r2SCAN+rVV10 on r2SCAN geometries gives interstitial Ru in amorphous As₂Se₃ (Fermi level at mid-gap) (remark: the same calculation in r2SCAN missed its lab check; a learned potential made the glass; the guest binds to a flaw of the glass in some cells) a most stable charge state of 0.00 e.

B3LYP-D4/C-PCM predicts that the first intermediate in the aqueous cleavage of the Ge-O bond of Ge(OH)3-OGe(OH)3 (a cluster model of GeO2) by water (6 further explicit waters, in pure water, associative path; at this point: adduct) has a Ge-O distance (bond to the leaving group) of 1.805 Å.

HSEsol gives a complex of a K interstitial defect and B substituting for Si (Kᵢ–B_Si) in α-quartz silica (in its lowest form at each charge) (remark: depends on the cell's size; not checked against measurements) a relaxation volume (charge 0) of 25.5 Å³, a slope of the formation energy with tensile biaxial strain in the (001) plane (charge 0) of -119 meV/%, a slope of the formation energy with tensile strain under uniaxial stress along [100] (charge 0, minimum over orientations) of -96 meV/% and a slope of the formation energy with tensile strain under uniaxial stress along [100] (charge 0, maximum over orientations) of 3 meV/%.

one-shot HSE06 on r2SCAN+rVV10 orbitals and geometries gives a free-standing (100) slab of tetragonal (P42/nmc) ZrO₂ with 8 cation layers (indexed on a 3.6 × 3.6 × 5.2 Å cell, 2×1 cell, bare) (remark: not checked against measurements; it may have no barrier to the lower form; only metastable; the k-mesh can miss a band edge) an ionisation energy (face with the higher vacuum level) of 7.77 eV, an ionisation energy (face with the lower vacuum level) of 6.42 eV, an electron affinity (face with the higher vacuum level) of 3.48 eV, an electron affinity (face with the lower vacuum level) of 2.14 eV and a calculated band gap (counting any surface states) of 4.28 eV.

r2SCAN + T-matrix predicts that P substituting for O (PO) in indium gallium zinc oxide (R3m) (ordered model, (3 Ga + 1 Zn)-coordinated O site, charge +1, P relaxed off the site) (remark: not checked against measurements; the defect's scattering is probably a little low; a charged defect's resonance can depend on the cell's size; the real, disordered material conducts heat much less well) has a lowest resonant phonon-scattering frequency (sharp or broad, from the scattering phase shifts) of 2.2 THz.

HSE06 gives an O vacancy holding one H in amorphous Ga-Zn oxide (Ga:Zn = 5:1) (mean over 17 sites with 3 Ga around the site, Fermi level at the conduction band minimum, against ½O2 and ½H2) (remark: a learned potential made the glass; not checked against measurements; at some sites another trap is over 1 eV lower) a formation energy (charge -1) of 4.27 eV.

optB88-vdW//rev-vdW-DF2 predicts that Al(N(CH3)3) adsorbed on Al/Cu-terminated η2-CuAl(001) (axes b < c < a) (remark: the same calculation in rev-vdW-DF2 missed its lab check) has a formation energy (against Al(s), CH4(g), NH3(g) and H2(g)) of 1.49 eV.

B3LYP-D4/C-PCM predicts that the aqueous cleavage of the Si-Si bond of Si(SiH3)F2-SiH3 (a cluster model of silicon) by water (6 further explicit waters, in pure water, associative path) (remark: this method missed its lab check) has a Gibbs energy rise at 25 °C (between the two points that set ωB97M-V's barrier) of 81.4 kJ/mol.

DD-PBE0 on r2SCAN geometries gives an interstitial Fe impurity in hydrogenated silicon nitride dielectric (amorphous SiN:H, [H] = 20 at.%) (mean over cells' lowest sites) (remark: not checked against measurements; the glass is a bond-switching model; this method may prefer other sites; the guest binds to a flaw of the glass in some cells) a transition level above valence band (0/-1) of 4.29 eV.

LAK gives La on Hf's site in a stack of amorphous HfO2 between Ru(0001) electrodes (5.4 Å from the electrode's outer plane at interface 1, in the amorphous HfO2, at a site bonded to 8 O, 10.5×10¹³ per cm²) (remark: one site in one model; includes a wider rearrangement of the stack; far spins add noise; not checked against measurements) a formation energy at the electrode's Fermi level (against double hcp La and hcp Hf) of 1.95 eV.

r2SCAN predicts that the copper interstitial (Cu_i) in the vicinity of the Si(001)–SiO₂ interface (structural model 2) (2.7 Å into the Si from interface 1, bonded to 1 O + 6 Si at charge +1, bonded to 1 O + 1 Si at charge -1) (remark: one site in one model; includes a wider rearrangement of the stack; its depth differs with its charge) has a transition level above valence band of Si (+1/-1) of 0.70 eV.

r2SCAN gives an O atom (bonded to 1 Ga and 2 Zn; 2.50 Å from the defect) at an O vacancy (charge 0; the missing O was bonded to 2 Ga and 1 Zn; nearest metals Ga at 1.2 Å, Ga at 1.6 Å, Zn at 2.1 Å, Zn at 2.8 Å and Ga at 3.2 Å) in amorphous Ga-Zn mixed oxide with a molar Ga-to-Zn ratio of 1:1 (remark: such values missed their lab check; a learned potential made the glass; the sign means little, as η is near 1) a quadrupole coupling C_Q of ¹⁷O of 4.29 MHz and a field-gradient asymmetry η of 0.92.

DD-PBE0 on HSE06 geometries gives a complex of C substituting for O and C substituting for O (CO–CO) in HZO (Pc) (polar orthorhombic phase, Hf and Zr in alternate (001) planes, charge -1, spin 1/2, on the O site with 2 Hf and 2 Zr at a mean 2.19 Å and the O site with 2 Hf and 2 Zr at a mean 2.19 Å, about C1 symmetry, nucleus: O with 2 Hf at 2.06 to 2.13 Å and 1 Zr at 2.16 Å, 4.56 Å from the atom with the most spin) (remark: this charge is never the stable one) an isotropic ¹⁷O hyperfine coupling a of -6.46 MHz, an axial ¹⁷O hyperfine coupling b (A∥ = a + 2b) of -1.22 MHz, a quadrupole coupling eQVzz/h of ¹⁷O of 1.76 MHz and a net spin on the atom (in its Voronoi cell) of 0.008 electrons.

r2SCAN-D4//ωB97X-D3(BJ) gives gaseous MnCp(CO)2(N2) (name: dicarbonyl(cyclopentadienyl)(dinitrogen)manganese) (remark: not checked against measurements) a vertical ionization energy of 7.63 eV and an anion vertical detachment energy (the anion is in loosely held pieces) of 1.84 eV.

optB88-vdW//rev-vdW-DF2 predicts that the reaction HfCp2Cl2* → HfCp2Cl* + Cl* on Hf/N-terminated HfN(100) (remark: the same calculation in rev-vdW-DF2 missed its lab check; the saddle has no imaginary mode on a rigid slab) has an activation barrier from the adsorbed reactant of 0.61 eV and an energy of the transition state relative to the gas-phase reactant of -1.38 eV.

LAK on r2SCAN geometries gives a Zn atom (bonded to 4 O; 3.26 Å from the defect) at an O vacancy (charge 0; the missing O was bonded to 4 In; nearest metals In at 1.4 Å, In at 2.0 Å, In at 2.4 Å, In at 2.5 Å and Zn at 3.3 Å) in amorphous In-Zn mixed oxide with a molar In-to-Zn ratio of 1:1 (remark: such values missed their lab check; a learned potential made the glass) a quadrupole coupling C_Q of ⁶⁷Zn of 17.1 MHz.